DFT results

Q: What does r²SCAN give for Gd5Lu3O12 [R-3]?
A: The mass per unit volume is 8.30 g/cm3, the ΔE vs. competing phases is 9 meV atom⁻¹ and the atomisation energy per atom is 7.12 eV per atom.